Compound	Symmetry	Functional	Computed Eg^dir [eV]
ZnSnSi2O6	R-3	r2SCAN+rVV10	2.712
HfSn2TiS8	C2/m	hybrid DFT (HSE06)	1.014